Calculations on CeNiAsN in P4/nmm, #129 with phonons alone in r²SCAN, at 300 K yield a r2SCAN electron mean free path at 300 K of 2.7 nm. Calculations on NaYTl2 in Fm-3m with phonons alone in r²SCAN, at 300 K yield a r2SCAN electron mean free path at 300 K of 13.0 nm.